Calculated properties

| formula | case | functional | remark | result |
|---|---|---|---|---|
| NbOI2-type HfOI2 monolayer | in a form with no polar shift, on the polar form's lattice | LDA | not checked against measurements; it has no polar well | energy referenced to the polar configuration 0.0 meV per 8-atom cell |
| single-layer NbOI2-type TaOBrI in which Br and I occupy alternate bridge sites and each short metal pair straddles a bridging Br | in a form with the metals paired across the other halogen, from a polar start, on its own relaxed lattice | LDA | not checked against measurements; it has no polar well | energy referenced to the polar configuration 50.81 meV per 8-atom cell |
| single NbOI2-type layer of NbOClI placed with Cl at the top and I at the bottom | in a form with no polar shift, on its own relaxed lattice | r2SCAN | not checked against measurements | energy referenced to the polar configuration 19.96 meV per 8-atom cell |
| NbOI2-type NbOF2 monolayer | second-lowest form kept from a search in a 2×1 cell, on the polar form's lattice, space group Pmm2 | r²SCAN+rVV10 | not checked against measurements; only roughly relaxed, and may have returned to the polar or another known form | energy referenced to the polar configuration 0.0 meV per 8-atom cell; magnitude of the vacuum-level offset between its two sides 0.00 V; separation of the two outermost atomic planes 3.15 Å |
| NbOI2-type TiOBr2 monolayer | in a form that is antipolar, with alternate rows of cells reversed, on the polar form's lattice | r2SCAN | not checked against measurements | energy referenced to the polar configuration 0.4 meV per 8-atom cell |